Relaxed structures from a DFT study of gaseous Y(NEtMe)2(OH); name: bis(ethylmethylamido)(hydroxo)yttrium

They can include metastable forms and fragments. An ion may have rearranged or come apart. Learned potentials proposed many of the starting structures.

The neutral form of Y(NEtMe)2(OH) (6 C, 17 H, 2 N, 1 O and 1 Y atoms, singlet), relaxed in ωB97X-D3(BJ):
27
pbc="F F F"
Y 0.551 -0.004 -0.411
C -0.071 -2.651 -2.323
C -0.874 -2.859 -1.043
N -0.726 -1.732 -0.148
C -1.539 -1.876 1.044
H 1.004 -2.527 -2.107
H -0.414 -1.749 -2.861
H -0.178 -3.501 -3.014
H -0.547 -3.803 -0.556
H -1.943 -3.014 -1.306
H -2.625 -1.918 0.819
H -1.293 -2.796 1.613
H -1.383 -1.025 1.732
C 2.212 2.663 0.731
C 0.754 2.863 1.129
N -0.056 1.734 0.726
C -1.434 1.875 1.151
H 2.317 2.538 -0.36
H 2.838 3.517 1.033
H 2.633 1.762 1.215
H 0.695 3.015 2.229
H 0.379 3.806 0.678
H -2.044 1.022 0.801
H -1.54 1.918 2.256
H -1.908 2.794 0.747
O 2.209 -0.02 -1.608
H 2.983 -0.034 -2.167

The cation of Y(NEtMe)2(OH) (6 C, 17 H, 2 N, 1 O and 1 Y atoms, charge +1, doublet), relaxed in ωB97X-D3(BJ):
27
pbc="F F F"
Y 1.056 -0.563 0.004
C -0.744 -0.962 -2.089
C -1.283 -1.971 -1.066
N -0.476 -1.98 0.146
C -0.901 -2.986 1.102
H 0.296 -1.197 -2.41
H -0.802 0.086 -1.729
H -1.327 -0.979 -3.019
H -1.291 -2.971 -1.541
H -2.34 -1.72 -0.851
H -1.941 -2.818 1.44
H -0.854 -4.005 0.673
H -0.251 -2.967 1.99
C 1.838 2.217 -0.848
C 0.698 2.655 0.066
N 0.028 1.509 0.632
C -1.024 1.783 1.57
H 1.464 1.601 -1.69
H 2.332 3.079 -1.317
H 2.623 1.679 -0.286
H 1.071 3.297 0.887
H -0.045 3.268 -0.48
H -1.621 0.879 1.751
H -0.568 2.1 2.529
H -1.668 2.612 1.228
O 2.538 -0.721 1.32
H 3.194 -0.923 1.989

The anion of Y(NEtMe)2(OH) (6 C, 17 H, 2 N, 1 O and 1 Y atoms, charge -1, doublet), relaxed in ωB97X-D3(BJ):
27
pbc="F F F"
Y -1.075 -0.952 -0.962
C 2.014 -1.102 0.251
C 1.106 -1.452 1.429
N -0.277 -1.485 1.035
C -1.146 -1.747 2.15
H 1.9 -1.839 -0.561
H 3.075 -1.078 0.552
H 1.75 -0.113 -0.162
H 1.433 -2.428 1.863
H 1.275 -0.704 2.244
H -1.055 -0.984 2.962
H -2.205 -1.749 1.831
H -0.955 -2.736 2.631
C -1.05 1.922 0.954
C -0.473 2.266 -0.417
N -0.551 1.158 -1.333
C -0.045 1.524 -2.634
H -0.511 1.072 1.403
H -0.99 2.782 1.643
H -2.112 1.633 0.865
H 0.583 2.608 -0.284
H -1.013 3.156 -0.821
H -0.624 2.354 -3.103
H 1.018 1.865 -2.603
H -0.085 0.664 -3.324
O -0.164 -2.008 -2.485
H 0.177 -2.627 -3.125

The neutral form of Y(NEtMe)(OH) (3 C, 9 H, 1 N, 1 O and 1 Y atoms, doublet), relaxed in ωB97X-D3(BJ):
15
pbc="F F F"
Y 2.091 0.792 0.125
C -0.766 -1.091 1.116
C -1.034 -0.318 -0.168
N 0.121 0.45 -0.581
C -0.113 1.192 -1.805
H -0.504 -0.407 1.941
H -1.649 -1.671 1.423
H 0.074 -1.793 0.986
H -1.909 0.351 -0.02
H -1.332 -1.027 -0.969
H -0.935 1.93 -1.711
H 0.791 1.772 -2.099
H -0.351 0.536 -2.667
O 2.657 -0.123 1.811
H 2.858 -0.593 2.619

The cation of Y(NEtMe)(OH) (3 C, 9 H, 1 N, 1 O and 1 Y atoms, charge +1, singlet), relaxed in ωB97X-D3(BJ):
15
pbc="F F F"
Y -0.825 1.634 0.153
C 1.735 0.816 0.726
C 1.114 -0.494 0.216
N -0.287 -0.317 -0.165
C -0.913 -1.535 -0.655
H 2.787 0.675 1.008
H 1.253 1.198 1.654
H 1.767 1.615 -0.049
H 1.21 -1.256 1.012
H 1.711 -0.85 -0.642
H -0.9 -2.329 0.113
H -0.393 -1.92 -1.55
H -1.96 -1.338 -0.925
O -2.69 1.992 -0.323
H -3.609 2.109 -0.574

The anion of Y(NEtMe)(OH) (3 C, 9 H, 1 N, 1 O and 1 Y atoms, charge -1, singlet), relaxed in ωB97X-D3(BJ):
15
pbc="F F F"
Y 2.181 0.789 0.203
C -0.733 -1.076 1.096
C -0.988 -0.289 -0.186
N 0.154 0.487 -0.613
C -0.165 1.196 -1.838
H -0.464 -0.404 1.927
H -1.629 -1.651 1.388
H 0.105 -1.78 0.967
H -1.875 0.371 -0.028
H -1.3 -1.002 -0.985
H -1.016 1.903 -1.714
H 0.696 1.798 -2.188
H -0.433 0.509 -2.672
O 2.559 -0.226 1.925
H 2.908 -0.625 2.72
